With DFT (LDA), we obtain for LaPdGe2Si (space group I4mm) (+2% biaxial strain in the (100) plane, other dimensions held) (remark: doubtful) a total energy per atom referenced to zero strain of 10.42 meV/atom.